A (100)-oriented surface of Zn₅Ti₂Si in #55 (5.5 Å thin film) was studied in HSE (remark: doubtful: it includes the strain energy of another functional's geometry), where its surface energy per unit area equals 1.85 J/m².

A (100)-oriented surface of Cs₂AsF₅ in #107 (16.5 Å thin film) was studied in MS-PBEl, where its ionization energy equals 6.04 eV.

Within HSE, a neutral silicon antisite on the molybdenum site (SiMo) in MoSi₂O₆ in #15 (pure-element reservoirs, 36-atom supercell) (remark: doubtful: it includes the strain energy of another functional's geometry) is found to have an E_f of -2.09 eV.

Within r2SCAN+D3(BJ), SnGe₃ in #44 is found to have a V/N of 25.4 Å³/atom.

A neutral Mn vacancy in MnFe2Al in F-43m (32-atom cell, from the pure elements) was studied in r²SCAN (remark: doubtful: the cell may not be fully relaxed), where its E_f equals 0.89 eV.

A (112̄0)-oriented film of ZnAgHf (thickness ≈ 9 Å, Au substituted for the outermost Ag) was studied in BEEF-vdW, where its average DOS within approximately ±0.2 eV of the Fermi level equals 0.963 states/eV per atom.

The (110) surface of LaAuCuGa2 in P4/nmm (8.7 Å film) was studied in r²SCAN, where its vacuum work function equals 3.90 eV.

The (111) surface of Ni6Zn2C in Fm-3m (16.6 Å film) was studied in HSE, where its vacuum work function equals 5.08 eV.